At the DFT (r2SCAN) level, a freestanding 1.76 nm thick membrane with (111) surface orientation, made of rhodium (Fm-3m) (8 atomic planes, ordered array of 8 N adatoms per nm² on the upper surface, at 300 K, current flow in the [10-1] direction) (remark: not checked against measurements; magnetic here, unlike the bulk, perhaps spuriously; functionals differ widely on its moments; the adsorbed layer is unstable against desorbing as molecules; for the clean film: the relaxation wasn't fully converged; for the clean film: its moments are unsure) shows a ballistic conductance relative to the clean film along the same crystal direction of 0.845. According to RPBE on rescaled r²SCAN geometries, a freestanding 0.84 nm thick membrane with (001) surface orientation, made of nickel monosilicide (Pnma) (12-atomic-layer slab, both surfaces Si-terminated, unrelaxed spacing of 0.59 Å to the subsurface Ni layer, ordered F adlayer (5.9 atoms/nm²) on the top surface, T = 300 K, transport along [010]) (remark: not checked against measurements; for the clean film: a slightly lower magnetic state may exist) has a ballistic conductance relative to the clean film along the same crystal direction of 0.880. At the PBEsol on rescaled r²SCAN geometries level, a freestanding 1.09 nm thick membrane with (110) surface orientation, made of iridium (Fm-3m) (8 atomic planes, ordered array of 9.5 H adatoms per nm² on the upper surface, at 300 K, current flow in the [001] direction) (remark: not checked against measurements; for the clean film: a lower magnetic state may have been missed; for the clean film: functionals differ widely on its moments) shows a ballistic conductance relative to the clean film along the same crystal direction of 0.756. According to RPBE on rescaled r²SCAN geometries, a free-standing 0.78 nm thick (001) film of MoSi2 (I4/mmm) (6 atomic layers, both faces Si-terminated and cut 1.29 Å above the next Mo layer, with 9.7 F atoms/nm² adsorbed in an ordered layer on the top face, 300 K, current along [110]) (remark: not checked against measurements; for the clean film: very sensitive to the Fermi level) has a ballistic conductance relative to the clean film along the same crystal direction of 1.59. According to PBEsol + non-self-consistent spin-orbit coupling on rescaled r²SCAN geometries, a free-standing 0.8 nm thick (0001) film of MoP (P-6m2) (5 atomic layers, both faces Mo-terminated, with 5.5 Cl atoms/nm² adsorbed in an ordered layer on the top face, 300 K, current along [11-20]) (remark: not checked against measurements; the adsorbed atoms are so close that they probably repel and overlap; for the clean film: functionals differ widely on its moments) has a ballistic conductance relative to the clean film along the same crystal direction of 0.701. According to DFT (r2SCAN), a freestanding 1.07 nm thick membrane with (001) surface orientation, made of titanium disilicide (Fddd) (axes chosen so that a < b < c, 5-atomic-layer slab, ordered nitrogen overlayer on the upper surface, coverage 5.1 atoms nm⁻², 300 K, current in the [100] direction) (remark: not checked against measurements; for the clean film: magnetic here, unlike the bulk, perhaps spuriously; for the clean film: functionals differ widely on its moments) has a ballistic conductance relative to the clean film along the same crystal direction of 0.965. According to DFT (r2SCAN), a freestanding 1.1 nm thick membrane with (100) surface orientation, made of molybdenum (Im-3m) (7 atomic planes, ordered array of 10.1 H adatoms per nm² on the upper surface, at 300 K, current flow in the [001] direction) (remark: not checked against measurements; for the clean film: magnetic here, unlike the bulk, perhaps spuriously; for the clean film: functionals differ widely on its moments) has a ballistic conductance relative to the clean film along the same crystal direction of 1.03. At the PBEsol on rescaled r²SCAN geometries level, a freestanding 0.69 nm thick membrane with (100) surface orientation, made of niobium arsenide (I41md) (4 atomic planes, ordered array of 2.4 H adatoms per nm² on the upper surface, at 300 K, current flow in the [001] direction) (remark: not checked against measurements; a slightly lower magnetic state may exist; for the clean film: a slightly lower magnetic state may exist) shows a ballistic conductance relative to the clean film along the same crystal direction of 1.08. According to DFT (r2SCAN), a freestanding 0.62 nm thick membrane with (111) surface orientation, made of nickel disilicide (Fm-3m) (6-atomic-layer slab, both surfaces Si-terminated, unrelaxed spacing of 0.78 Å to the subsurface Ni layer, ordered Cl adlayer (8 atoms/nm²) on the top surface, T = 300 K, transport along [10-1]) (remark: not checked against measurements; for the clean film: a slightly lower magnetic state may exist) has a ballistic conductance relative to the clean film along the same crystal direction of 1.10.